formula & case & functional & result \\
\hline
the second transition state in the aqueous cleavage of the Si-N bond of Si(NH2)(OH)2-NH2 (a cluster model of silicon nitride) by OH⁻ with N(CH3)4⁺ & 3 further explicit waters, etchant at 1 mol/L, its parts already together, associative path; at this point: H transfer & ωB97M-V/SMD//B3LYP-D4 & Wiberg bond index of the Si–N bond to the leaving group 0.75; IAO net charge q(Si) of the central atom 1.81 e; intrinsic atomic orbital (IAO) charge of the departing nitrogen -1.01 e \\
IM3 in the aqueous-phase reaction of H$_{2}$PO$_{4}$⁻ with the Si-N bond of Si(NHSiH$_{3}$)(NH$_{2}$)$_{2}$-NHSiH$_{3}$ (Si₃N₄ cluster model) & 3 further explicit waters, etchant at 1 mol/L, associative path; at this point: adduct & ωB97M-V/SMD//B3LYP-D4 & Wiberg bond index of the Si–N bond to the leaving group 0.41; IAO net charge q(Si) of the central atom 1.73 e; intrinsic atomic orbital (IAO) charge of the departing nitrogen -0.94 e; Wiberg bond order (WBO) of the new silicon–oxygen bond 0.70 \\
the third transition state in the aqueous cleavage of the Si-N bond of Si(OH)3-NHSiH3 (a cluster model of silicon nitride) by OH⁻ & 1 further explicit water, etchant at 1 mol/L, associative path; at this point: Si-N breaks and H transfer & ωB97M-V/SMD//B3LYP-D4 & Wiberg bond index of the Si–N bond to the leaving group 0.29; IAO net charge q(Si) of the central atom 1.84 e; intrinsic atomic orbital (IAO) charge of the departing nitrogen -0.95 e \\
transition state 2 along the aqueous OH⁻ + N(CH$_{3}$)$_{4}$⁺ pathway cleaving Si-N in Si(NHSiH$_{3}$)$_{2}$(NH$_{2}$)-NH$_{2}$, a cluster representing silicon nitride & 3 further explicit waters, etchant at 1 mol/L, its parts already together, associative path; at this point: H transfer & ωB97M-V/SMD//B3LYP-D4 & Wiberg bond index of the Si–N bond to the leaving group 0.53; IAO net charge q(Si) of the central atom 1.70 e; intrinsic atomic orbital (IAO) charge of the departing nitrogen -0.90 e \\